{"formula": "tetragonal Ta5Re2Pt2", "sg": "I4/mmm", "xc": "r²SCAN", "magnetic moment [μB per atom]": 0.00}
{"formula": "Y2NiSb2", "sg": "I-42d", "xc": "r2SCAN+rVV10", "magnetic moment [μB per atom]": 0.00}